{"formula": "InAl3N3Sb", "sg": "Pm", "xc": "DFT (PBEsol)", "bulk modulus [GPa]": 85}
{"formula": "V6CN2", "sg": "P-31m, No. 162", "xc": "SevenNet-0 (machine-learned potential)", "bulk modulus [GPa]": 293}